DFT results

Q: What does DFT (PBE) give for orthorhombic Fe2OF3 (Cmcm, No. 63) (remark: not the ground state)?
A: The lattice constant a is 7.073 Å, the lattice constant b is 6.639 Å, the lattice constant c is 6.175 Å, the density is 4.230 g/cm³, the mean distance to the nearest neighbour is 2.002 Å and the shortest distance from Fe to its first shell of neighbours is 1.898 Å.

Q: What does DFT-LDA give for antifluorite potassium selenide?
A: The lattice constant a is 7.453 Å, the density is 2.522 g/cm³ and the mean distance to the nearest neighbour is 3.227 Å.
When it is measured, a = 7.68 Å (fluorite, X-ray diffraction) and the density is 2.29 g/cm³.